InAu2Hf2 (space group P4_2/mnm) | DFT (r2SCAN) | formation energy: -0.52 eV atom⁻¹
Al4Pt7Ni (space group Pm) | vdW-DF2 (remark: doubtful: it includes the strain energy of another functional's geometry) | formation energy: -0.73 eV atom⁻¹
NiPt3Ta (space group C2/c) | SOGGA (remark: doubtful: it includes the strain energy of another functional's geometry) | formation energy: -0.53 eV atom⁻¹
Pd2RuHf3 (space group P4/mmm) | r2SCAN-L (remark: doubtful: it includes the strain energy of another functional's geometry) | formation energy: -0.65 eV atom⁻¹
Ga2Al3PAs4 (space group R3m) | PET-MAD-S 1.6 (machine-learned potential) | formation energy: -0.56 eV atom⁻¹
Zn6CuPtBa2 (space group R-3m) | hybrid DFT (HSE06) (remark: doubtful: it includes the strain energy of another functional's geometry) | formation energy: -0.33 eV atom⁻¹
Ga2In3P2Sb3 (space group R3m) | PET-OMAD-S+D3(BJ) (machine-learned potential) | formation energy: -0.02 eV atom⁻¹
PdRuLaSi2 (space group I-4m2) | DFT (r2SCAN) | formation energy: -0.91 eV atom⁻¹